DFT results

We ran r²SCAN+rVV10 on rescaled PBEsol geometries on aluminum as a solute on the (111) face of Rh (Fm3̄m) (unreconstructed, with the B step (close-packed, with a triangular microfacet), on the vicinal (332) surface with terraces 12.3 Å wide, one Al per 8.0 Å of step, relative to Al in place of a top-layer Rh atom in the terrace's middle) (remark: not checked against measurements; run without spin, though the metal is nearly magnetic) and found that its site energy (in place of a step-edge Rh atom) is -0.19 eV, its site energy (in place of a top-layer Rh atom at the step's foot) is 0.18 eV, its site energy (attached to the step as an adatom, with the extra Rh atom at the bulk's energy) is 0.32 eV and its site energy (as an adatom on the terrace, with the extra Rh atom at the bulk's energy) is 1.20 eV.

When manganese as a solute on the (0001) face of Ru (P6₃/mmc) (unreconstructed, with the B step (close-packed, with a triangular microfacet), on the vicinal (01-19) surface with terraces 10.5 Å wide on average, between A and B steps in turn, one Mn per 8.1 Å of step, relative to Mn in place of a top-layer Ru atom in the terrace's middle) is calculated with RPBE on rescaled PBEsol geometries (remark: not checked against measurements; a single point with large forces left, so relaxing it would change the energy), the site energy (in place of a step-edge Ru atom) is -0.12 eV, the site energy (in place of a top-layer Ru atom at the step's foot) is 0.25 eV, the site energy (attached to the step as an adatom, with the extra Ru atom at the bulk's energy) is 0.14 eV and the site energy (as an adatom on the terrace, with the extra Ru atom at the bulk's energy) is 0.68 eV.

When manganese as a solute on the (110) face of W (Im3̄m) (unreconstructed, with the step along [1-11], on the vicinal (5 4 -1) surface with terraces 11.6 Å wide, one Mn per 8.2 Å of step, relative to Mn in place of a top-layer W atom in the terrace's middle) is calculated with RPBE on rescaled PBEsol geometries (remark: not checked against measurements; a single point with large forces left, so relaxing it would change the energy), the site energy (in place of a step-edge W atom) is -0.26 eV, the site energy (in place of a top-layer W atom at the step's foot) is 0.46 eV, the site energy (attached to the step as an adatom, with the extra W atom at the bulk's energy) is -0.31 eV and the site energy (as an adatom on the terrace, with the extra W atom at the bulk's energy) is 0.28 eV.

We ran PBEsol on rescaled r²SCAN geometries (VASP) on Cl on Se's site at the I2 stacking fault on (0001) in CdSe (P63mc) (charge +1, relative to its site in the bulk on the polar fault's lower-energy side) (remark: not checked against measurements; uncertain by about 0.01 eV from the potential step across the fault) and found that its site energy (0.4 Å from the fault's middle towards the anion face, in cubic stacking) is 0.032 eV, its site energy (3.1 Å from the fault's middle towards the cation face, in cubic stacking) is 0.054 eV and its site energy (4.0 Å from the fault's middle towards the anion face, in hexagonal stacking) is 0.003 eV.